Simulation summary

Task: estimate the vdW-DF2 result for a neutral arsenic-on-indium antisite defect (AsIn) (next to 2 As and 2 P) in ordered In₀.₅Al₀.₅P₀.₅As₀.₅ [Pmm2, orthorhombic] (32-atom cell, from the pure elements).
Answer: E_f 1.47 eV

Task: estimate the hybrid DFT (HSE06) result for a neutral H vacancy in CaZnPH [P63mc] (32-atom cell) (remark: doubtful).
Answer: computed largest eigenvalue gap in the neighborhood of the Fermi level 0.497 eV